Calculated properties

HfTiN2 [Pmmn], neutral Ti vacancy, 32-atom cell, from the pure elements | r²SCAN (remark: doubtful: it includes the strain energy of another functional's geometry) | formation energy: 2.5 eV
Ge$_{5}$Si [P3m1, trigonal], Si$_\text{Ge}^{0}$ (site 2 of 5), supercell of 24 atoms, under germanium-rich conditions | AM05 | formation energy: -0.1 eV
ordered W$_{0.5}$Mo$_{0.5}$SSe [P3m1, trigonal], V$_\text{S}^{0}$ (site 2 of 4), 36-atom supercell, elemental reference states | PBE+D3(BJ) | formation energy: 3.4 eV
NaCuSe [P4/nmm, tetragonal], V$_\text{Se}^{0}$, 24-atom supercell, elemental reference states | GGA-PBE (remark: doubtful: it includes the strain energy of another functional's geometry) | formation energy: 2.4 eV